conversion of adsorbed WCl5 and adsorbed SiCl3 into adsorbed WCl4 and adsorbed SiCl4 on Si-terminated tetragonal WSi2(112) by rev-vdW-DF2 (remark: the saddle is mainly another motion than the bond's breaking; a reactant or product has no intact minimum; further bonds break past the saddle) → breaking W-Cl bond distance at the TS 2.65 Å, Cl···Si distance in the TS geometry (bond making) 3.38 Å, imaginary frequency of the transition state (magnitude, rigid slab) 49 1/cm, net Bader charge of the adsorbate at the transition state -2.10 e, ZPE correction to Ea,fwd 0.00 eV